First-principles data

| Crystal | Case | Theory | Remark | Adsorption energy (negative if bound) [eV] |
|---|---|---|---|---|
| NEt3 adsorbed on amorphous SiO2 with 4.1 F per nm² | coverage 0.69 per nm², intact | r²SCAN+rVV10 | not checked against measurements; one small patch, and a learned potential made the glass; the surface is metastable, as it has a lower form | -0.62 |